Simulation summary

Compound, Space group, Case, Functional, Lowest zone-centre optic mode frequency (negative when imaginary) [cm-1]
AuPS2, "Pm, no. 6", "+2% biaxial strain parallel to (100), zero out-of-plane strain", rev-vdW-DF2, 75.64
Cu2Hf2Pd, "I4/mmm, no. 139", -, SevenNet-l3i5 (machine-learned potential), 66.26